First-principles data

* RaCd2As2 in I4/mmm: DFT-r2SCAN ΔEf -0.71 eV/atom
* Ca3O2Te in P-3m1: DFT-r2SCAN ΔEf -2.46 eV/atom
* PrAg2Cd in Fm-3m: DFT-r2SCAN ΔEf -0.28 eV/atom
* tetragonal SiS2 in I-42d: vdW-DF-cx ΔEf -0.67 eV/atom [measured: SiS2 (Ibam): formation enthalpy -250.6 kJ/mol (298 K)]
* NpRh3 in Pm-3m: DFT-r2SCAN ΔEf -0.56 eV/atom
* SrGaAl in Pnma: DFT-r2SCAN ΔEf -0.44 eV/atom
* CaSiH in Cmcm: DFT-r2SCAN ΔEf -0.48 eV/atom
* Ag3IBr2Cl2 in C2/m: r2SCAN+D4 ΔEf -0.44 eV/atom